First-principles data

crystal; space group; system; theory; remark; result
amorphous oxide with a metal composition of In:Ga:Zn = 10:1:1; -; "O atom (neighbours In at 2.04 Å (which has 5 O), In at 2.11 Å (5 O), In at 2.14 Å (5 O); 2.62 Å from the defect) at an O vacancy (charge +2; the missing O was bonded to 4 In; nearest metals In at 2.1 Å, In at 2.4 Å, In at 2.4 Å, In at 2.7 Å and In at 3.6 Å)"; HSE06 on r2SCAN geometries; "such values missed their lab check; a learned potential made the glass"; "¹⁷O QCC (C_Q) 4.56 MHz; EFG tensor asymmetry 0.82"
Pd₂Si; P6̄2m; vacancy-mediated titanium diffusion, substituting for Pd, as a complex with a vacant Pd site; RPBE on r2SCAN geometries; not checked against measurements; solute–vacancy binding enthalpy at 0 K (positive when the pair is bound) 0.06 eV
bare La₂O₃(0001) in its hexagonal polymorph; -; ordered monolayer of the sulfonic acid C18H38O3S (R-SO3H → RSO3* + H*, R = octadecyl, H* on a surface anion), 2-molecule cell, 2.99 molecules/nm²; optB88-vdW on rev-vdW-DF2 geometries; "this kind of calculation missed its lab check; such changes were mostly too negative; includes a rearrangement of the surface"; work function change upon coating (vacuum level shift, no band bending) -0.88 eV
wurtzite GaN; -; Fe(Ga)-Li(Ga), ground-state structure at each charge state q; hybrid DFT (HSE06); "the spin is unsure; not checked against measurements"; "charge-state transition level (0/1−) referenced to the VBM 0.67 eV; d(E_T − E_V)/dp, 0/-1 level -4 meV/GPa; pressure coefficient of E_C − ε(0/-1) 42 meV/GPa"
ordered Ga₀.₅Al₀.₅Sb; P4̄m2; Li(Al), ordered compound, μ_i set to the pure elements; hybrid DFT (HSE06); not checked against measurements; "formation energy with the Fermi level at midgap 0.74 eV; thermodynamically stable charge state at E_F = E_VBM + E_g/2 -2 e; formation energy at the VBM for charge state -1 1.41 eV; formation energy at the VBM for charge state -2 1.83 eV"
α-quartz SiO₂(101̄0) with 7.6 vicinal silanols per 100 Å²; -; "etch step (*O)SiF3 + HCl(g) → *OH + SiClF3(g) (HCl breaking the last Si-O back bond; once the site has reacted with 2 HF), in-plane cell area of 1.31 nm²"; HSE06-D3(BJ)//r2SCAN+rVV10; "r2SCAN+rVV10 missed its lab check on barriers; a higher saddle may lie on the way"; "ΔE‡ relative to the adsorbed reactants 1.40 eV; E_TS (relative to separated reactants) 1.01 eV; backward barrier from the surface-bound products 1.01 eV"
bare (111)-oriented gold surface; -; ordered monolayer of the amine C10H6F17N (R-NH2 → RNH2*, R = 1H,1H,2H,2H-perfluorodecyl), 1-molecule cell, 2.29 molecules/nm²; optB88-vdW on rev-vdW-DF2 geometries; "not checked against measurements; noisy by about 0.05 eV; without the herringbone reconstruction"; bare-surface work function Φ_0 5.47 eV
the reaction SiF3* → SiF2* + F* on Si/Ti-terminated Ti5Si3(0001); -; -; optB88-vdW//rev-vdW-DF2; "the same calculation in rev-vdW-DF2 missed its lab check; the program warned about an electronic state"; forward activation barrier from the adsorbed reactant 0.95 eV